Calculated properties

HSE06 on r²SCAN geometries predicts that a Ga atom (bonded to 4 O; 2.91 Å from the defect) at an O vacancy holding one H (charge -1; as H on metal; the missing O was bonded to 1 In, 2 Ga and 1 Zn; nearest metals Ga at 1.9 Å, Ga at 2.2 Å, In at 2.3 Å, Ga at 2.9 Å and Zn at 3.0 Å) in low-density amorphous InGaZnO4 (4.75 g/cm³) (remark: such values missed their lab check; a learned potential made the glass; metals trap two of the electrons, and in HSE06 such forms are almost never as stable as charge +1) has a NQCC C_Q for Ga-71 of -14.8 MHz.